According to r²SCAN, hcp Ir (P63/mmc) has a mean atoms-in-molecules (AIM) basin volume for Ir of 14.3 Å^3.
According to r2SCAN+U, NiBO3 (R-3c) has a mean atoms-in-molecules (AIM) basin volume for Ni of 7.6 Å^3, a mean atoms-in-molecules (AIM) basin volume for B of 1.4 Å^3 and a mean atoms-in-molecules (AIM) basin volume for O of 11.0 Å^3.
According to r²SCAN, Pd2CuGa8 (C2/m) has a mean atoms-in-molecules (AIM) basin volume for Pd of 19.6 Å^3, a mean atoms-in-molecules (AIM) basin volume for Cu of 13.0 Å^3 and a mean atoms-in-molecules (AIM) basin volume for Ga of 16.8 Å^3.
According to r²SCAN, Ti2MnSi2 (P4/mbm) has a mean atoms-in-molecules (AIM) basin volume for Ti of 10.5 Å^3, a mean atoms-in-molecules (AIM) basin volume for Mn of 14.5 Å^3 and a mean atoms-in-molecules (AIM) basin volume for Si of 18.5 Å^3.
According to r2SCAN+rVV10, Rb5Au2OCl (Immm) has a mean atoms-in-molecules (AIM) basin volume for Rb of 28.8 Å^3, a mean atoms-in-molecules (AIM) basin volume for Au of 51.0 Å^3, a mean atoms-in-molecules (AIM) basin volume for O of 18.6 Å^3 and a mean atoms-in-molecules (AIM) basin volume for Cl of 45.4 Å^3.
At the r²SCAN level, Ti4Fe2Ga5 (P2/m) shows a mean atoms-in-molecules (AIM) basin volume for Ti of 10.7 Å^3, a mean atoms-in-molecules (AIM) basin volume for Fe of 15.0 Å^3 and a mean atoms-in-molecules (AIM) basin volume for Ga of 18.7 Å^3.
At the r2SCAN+rVV10 level, C18H12F3NO3 (P-1) shows a mean atoms-in-molecules (AIM) basin volume for C of 9.7 Å^3, a mean atoms-in-molecules (AIM) basin volume for H of 6.3 Å^3, a mean atoms-in-molecules (AIM) basin volume for O of 17.3 Å^3, a mean atoms-in-molecules (AIM) basin volume for N of 10.5 Å^3 and a mean atoms-in-molecules (AIM) basin volume for F of 15.0 Å^3.
At the r2SCAN+U level, rhombohedral FeF3 (R-3c) shows a mean atoms-in-molecules (AIM) basin volume for Fe of 7.2 Å^3 and a mean atoms-in-molecules (AIM) basin volume for F of 14.5 Å^3.
At the r²SCAN level, MnNi5Zn2 (I4/mmm) shows a mean atoms-in-molecules (AIM) basin volume for Mn of 10.2 Å^3, a mean atoms-in-molecules (AIM) basin volume for Ni of 11.8 Å^3 and a mean atoms-in-molecules (AIM) basin volume for Zn of 11.1 Å^3.
At the r²SCAN level, ordered Ta0.5Nb0.5Pd2 (Pmmm) shows a mean atoms-in-molecules (AIM) basin volume for Ta of 13.7 Å^3, a mean atoms-in-molecules (AIM) basin volume for Nb of 13.5 Å^3 and a mean atoms-in-molecules (AIM) basin volume for Pd of 16.5 Å^3.
According to r²SCAN, HfNi6Al6 (Immm) has a mean atoms-in-molecules (AIM) basin volume for Hf of 14.6 Å^3, a mean atoms-in-molecules (AIM) basin volume for Ni of 16.9 Å^3 and a mean atoms-in-molecules (AIM) basin volume for Al of 8.5 Å^3.
At the r²SCAN level, CaCuMnSe3 (P21/m) shows a mean atoms-in-molecules (AIM) basin volume for Ca of 14.0 Å^3, a mean atoms-in-molecules (AIM) basin volume for Cu of 12.9 Å^3, a mean atoms-in-molecules (AIM) basin volume for Mn of 11.6 Å^3 and a mean atoms-in-molecules (AIM) basin volume for Se of 29.7 Å^3.
According to r2SCAN+rVV10, Cs2MnRhS4 (C2/c) has a mean atoms-in-molecules (AIM) basin volume for Cs of 36.0 Å^3, a mean atoms-in-molecules (AIM) basin volume for Mn of 11.0 Å^3, a mean atoms-in-molecules (AIM) basin volume for Rh of 18.1 Å^3 and a mean atoms-in-molecules (AIM) basin volume for S of 30.3 Å^3.
According to r²SCAN, Sc6Fe2Ag (Immm) has a mean atoms-in-molecules (AIM) basin volume for Sc of 15.3 Å^3, a mean atoms-in-molecules (AIM) basin volume for Fe of 27.6 Å^3 and a mean atoms-in-molecules (AIM) basin volume for Ag of 36.9 Å^3.
According to r²SCAN, TaNb6Mo2 (C2/m) has a mean atoms-in-molecules (AIM) basin volume for Ta of 17.5 Å^3, a mean atoms-in-molecules (AIM) basin volume for Nb of 16.9 Å^3 and a mean atoms-in-molecules (AIM) basin volume for Mo of 18.9 Å^3.
According to r2SCAN+rVV10, SrCaMg2Bi4 (I4mm) has a mean atoms-in-molecules (AIM) basin volume for Sr of 21.3 Å^3, a mean atoms-in-molecules (AIM) basin volume for Ca of 16.1 Å^3, a mean atoms-in-molecules (AIM) basin volume for Mg of 7.9 Å^3 and a mean atoms-in-molecules (AIM) basin volume for Bi of 47.6 Å^3.